DFT results

formula & space group & case & theory & remark & result \\
\hline
strontium bismuth oxide Sr3BiO6 & R-3, no. 148 & - & OFR2 & doubtful: the average over energy may be far from the value at the Fermi level itself, and can even change the other way & mean density of states in a window of roughly ±0.2 eV centred on EF 1.221 states/eV per atom \\
C6H6TlIO2 & P-1, no. 2 & with the lattice vectors of C6H6AlIO2 & HSE06+D3 & - & electron effective mass m* 0.92 m0 \\